elementary step SiClF3* → SiClF2* + F* on the Si-terminated ZrSi2(021) surface, axes c < a < b; optB88-vdW//rev-vdW-DF2 (remark: not checked against measurements); reaction energy (each species adsorbed separately): -0.84 eV